DFT results

| compound | space group | functional | result |
|---|---|---|---|
| TlCuTeSe₃ | Cmcm, no. 63 | r2SCAN+rVV10 | Bader volume averaged over Tl sites 28.3 Å3; Bader volume averaged over Cu sites 13.6 Å3; Bader volume averaged over Te sites 22.9 Å3; Bader volume averaged over Se sites 27.4 Å3 |
| YMo₂Si₂C | P4/mmm, no. 123 | r2SCAN | Bader volume averaged over Y sites 15.0 Å3; Bader volume averaged over Mo sites 15.1 Å3; Bader volume averaged over Si sites 18.4 Å3; Bader volume averaged over C sites 11.2 Å3 |
| Sr₃Al₂Ge₄ | C2/m, no. 12 | r2SCAN | Bader volume averaged over Sr sites 20.4 Å3; Bader volume averaged over Al sites 16.0 Å3; Bader volume averaged over Ge sites 33.7 Å3 |
| HfVAl | Cmcm, no. 63 | r2SCAN | Bader volume averaged over Hf sites 17.7 Å3; Bader volume averaged over V sites 14.9 Å3; Bader volume averaged over Al sites 18.9 Å3 |